First-principles data

According to HISS, a Si dangling bond (backed by two Si and one O) with B in place of the Si near the interface of SiO2 on Si0.75Ge0.25(001) strained to Si (0.8 Å into the Si0.75Ge0.25 from interface 2) (remark: one site in one model; not checked against measurements) has a passivation reaction energy (negative if exothermic) exchanging atoms with α-rhombohedral B and Si (Fermi level at mid-gap of Si0.75Ge0.25) of -0.40 eV.
At the r2SCAN meta-GGA level, a B atom on the Si dangling-bond site, back-bonded to two Si and one O, near the HfSiO$_{4}$/Si(001) interface (top interface HfSiO$_{4}$/Si(001), no. 1, 0.7 Å on the Si side) (remark: one site in one model; includes a wider rearrangement of the stack; not checked against measurements) shows a passivation reaction energy (negative if exothermic) exchanging atoms with α-rhombohedral B and Si (Fermi level at mid-gap of Si) of 1.42 eV.
At the HSE06 hybrid DFT level, the B_Si substitution at a Si dangling-bond site with two N and one O neighbours, near the Si$_{2}$N$_{2}$O/Si(001) interface (d$_{int}$ = 3.4 Å (in a-Si$_{2}$N$_{2}$O, from interface #2)) (remark: one site in one model; not checked against measurements) shows a passivation reaction energy (negative if exothermic) exchanging atoms with α-rhombohedral B and Si (Fermi level at mid-gap of Si) of -0.30 eV.